ScZrGe₄ (scandium zirconium germanide) (space group Amm2), (010) facet, t_film = 5.7 Å by PBEsol => surface energy γ 1.82 J/m2
Li₂RuSnO₆ (lithium ruthenium tin oxide) (space group Pnn2), (100) facet, t_film = 9.8 Å by vdW-DF (remark: doubtful: it includes the strain energy of another functional's geometry) => surface energy γ 0.78 J/m2
Ag₃Te₂ (silver telluride) (space group P4̄2₁m), (001) facet, t_film = 15.4 Å by r²SCAN => surface energy γ 0.26 J/m2
AgZn2AlSe4 (space group I-42m), (100) surface, 11.5 Å film by SevenNet-l3i5 (machine-learned potential) => surface energy γ 0.53 J/m2
TiNb₂Si₂ (titanium niobium silicide) (space group P4/mbm), (100) facet, t_film = 10.0 Å by HSE06 (remark: doubtful: it includes the strain energy of another functional's geometry) => surface energy γ 3.11 J/m2
RbNbAsO₅Cl(100) surface (space group P4/nmm), t_film = 10.0 Å by HSE06 => surface energy γ 0.46 J/m2
beta-iron monoboride(001) surface (space group Pnma), t_film = 5.9 Å by PET-OMat-S (machine-learned potential) => surface energy γ 2.82 J/m2
strontium tellurate (SrTeO₄) (space group P2/c), (010) facet, t_film = 12.1 Å by PET-OMat-S+D3(BJ) (machine-learned potential) => surface energy γ 0.60 J/m2
4H hexagonal silver(101̄1) surface, t_film = 11.4 Å by CHGNet 0.3.0 (machine-learned potential) => surface energy γ 0.54 J/m2; vs experimental value: Ag (Fm-3m): mean surface energy 1.14 J/m² (crystal-vapour)
magnesium silicide (Mg₂Si) (space group Pnma), (010) facet, t_film = 10.4 Å by PBEsol => surface energy γ 1.00 J/m2
WMo₄Si₃ (tungsten molybdenum silicide) (space group I4/mcm), (101) facet, t_film = 4.4 Å by PET-OMat-S (machine-learned potential) => surface energy γ 2.18 J/m2
Mn₂AuC (manganese gold carbide) (space group R3̄m), (112̄0) facet, t_film = 8.6 Å by PBEsol => surface energy γ 2.18 J/m2
PtNi8 (space group I4/mmm), (100) surface, 11.2 Å film by HSE06 (remark: doubtful: it includes the strain energy of another functional's geometry) => surface energy γ 1.45 J/m2
O3-sodium cobalt oxide(112̄0) surface (space group R3̄m), t_film = 8.7 Å by PBEsol (remark: doubtful) => surface energy γ 1.51 J/m2
cubic double perovskite Ba₂YMoO₆(110) surface, t_film = 8.8 Å by HSE06 (remark: doubtful: it includes the strain energy of another functional's geometry) => surface energy γ 1.12 J/m2
Ni-Al compound Ni₄Al (space group Imma), (100) facet, t_film = 7.6 Å by EAM (force field) => surface energy γ 1.91 J/m2
Mg-Nb-Os-Ga compound MgNbOsGa (space group F4̄3m), (110) facet, t_film = 19.9 Å by LDA (remark: doubtful: it includes the strain energy of another functional's geometry) => surface energy γ 2.15 J/m2
Ca-Au-Ag-In compound CaAuAgIn (space group F4̄3m), (110) facet, t_film = 9.8 Å by PET-OMAD-S (machine-learned potential) => surface energy γ 0.65 J/m2
U2PN2 (space group P-3m1), (10-11) surface, 5.8 Å film by optPBE-vdW (remark: doubtful: it includes the strain energy of another functional's geometry) => surface energy γ 1.99 J/m2
RaPbTeO₆(112̄0) surface (space group P312), t_film = 5.5 Å by r2SCAN+rVV10 => surface energy γ 0.96 J/m2
Co-Pt-Ni compound CoPt₂Ni₃ (space group P3̄m1), (101̄0) facet, t_film = 6.8 Å by EAM (force field) => surface energy γ 2.37 J/m2
Sc5Bi4Se (space group I4/mmm), (110) surface, 11.7 Å film by MACE-MPA-0 (machine-learned potential) => surface energy γ 0.38 J/m2
SnHg₃S₄ (tin mercury sulfide) (space group I4̄2m), (100) facet, t_film = 15.0 Å by optB88-vdW (remark: doubtful: it includes the strain energy of another functional's geometry) => surface energy γ 0.67 J/m2
Y3Sc2InN6 (space group C2/m), (100) surface, 5.0 Å film by HSE12 (remark: doubtful: it includes the strain energy of another functional's geometry) => surface energy γ 3.05 J/m2
Ca-Pd-Sn compound CaPd₂Sn (space group Pna2₁), (100) facet, t_film = 11.2 Å by HSE06 (remark: doubtful: it includes the strain energy of another functional's geometry) => surface energy γ 0.99 J/m2
Mg₂Cd₃S₄Se(112̄0) surface (space group R3m), t_film = 8.2 Å by MS-PBEl (remark: doubtful: it includes the strain energy of another functional's geometry) => surface energy γ 0.37 J/m2
In₂AlPSb₂(100) surface (space group I4̄m2), t_film = 8.8 Å by PBEsol => surface energy γ 0.54 J/m2
Mg4Y3Cu2 (space group C2/m), (001) surface, 7.6 Å film by r²SCAN => surface energy γ 0.89 J/m2
Ni₆Cu₃Sn₂Sb (nickel copper tin antimonide) (space group P3̄m1), (101̄0) facet, t_film = 3.6 Å by PET-OMat-S (machine-learned potential) => surface energy γ 1.43 J/m2
Mo-Co-Ga compound MoCoGa (space group F4̄3m), (110) facet, t_film = 11.8 Å by r2SCAN+rVV10 => surface energy γ 3.00 J/m2
Au-Ag-In compound AuAgIn (space group I4mm), (110) facet, t_film = 9.0 Å by HSE06 (remark: doubtful: it includes the strain energy of another functional's geometry) => surface energy γ 0.53 J/m2
LiCrSe₂ (lithium chromium selenide) (space group R3̄m), (112̄0) facet, t_film = 7.3 Å by PBEsol+U+SOC (remark: doubtful: it includes the strain energy of another functional's geometry) => surface energy γ 0.82 J/m2